DFT results

Calculations on KNd(NH2)4 in C2/c, no. 15 with r2SCAN meta-GGA yield a distance to the next valence band of 0.02 eV.

With r2SCAN meta-GGA, we obtain for K2In3 in I4/mmm, no. 139 a distance to the next valence band of 0.09 eV.

Calculations on Ba2OBr2 in Ibam with r²SCAN+rVV10 yield a distance to the next valence band of 0.03 eV.

With r²SCAN+rVV10, we obtain for C9H14BrNO in Cc a distance to the next valence band of 0.00 eV.

Calculations on Na3AsOS3 in Cmc21 with r2SCAN meta-GGA yield a distance to the next valence band of 0.00 eV.

With r²SCAN+rVV10, we obtain for SmBi3S6 in P2_1/m, no. 11 a distance to the next valence band of 0.08 eV.

With r2SCAN meta-GGA, we obtain for K2Cu2GeS4 in P2/c, no. 13 a distance to the next valence band of 0.00 eV.

With r2SCAN meta-GGA, we obtain for Ba3SiO3(PO4)(OH) in C2 a distance to the next valence band of 0.01 eV.

Calculations on Bi2O2Se in I4/mmm with r2SCAN meta-GGA yield a distance to the next valence band of 0.28 eV.

Calculations on C15H9NO3 in P-1, no. 2 with r²SCAN+rVV10 yield a distance to the next valence band of 0.14 eV.

Calculations on Al2WO6 in P-31m, no. 162 with r2SCAN meta-GGA yield a distance to the next valence band of 0.43 eV.

Calculations on K3ZrSe3 in C2/m, no. 12 with r²SCAN+rVV10 yield a distance to the next valence band of 2.36 eV.

Calculations on BaSrZnN2 in I4mm, no. 107 with r2SCAN meta-GGA yield a distance to the next valence band of 0.00 eV.

With r2SCAN meta-GGA, we obtain for BaSrCaWO6 in F-43m, no. 216 a distance to the next valence band of 0.00 eV.

With r²SCAN+rVV10, we obtain for Tl3TaSe4 in I-43m, no. 217 a distance to the next valence band of 0.21 eV.

Calculations on Tl2SbBr5 in C2, no. 5 with r²SCAN+rVV10 yield a distance to the next valence band of 0.42 eV.